First-principles data

| Compound | Symmetry | Functional | Energy of formation [eV/atom] |
|---|---|---|---|
| Ge3Bi6SbAs2 | C2/m | DFT-r2SCAN | 0.19 |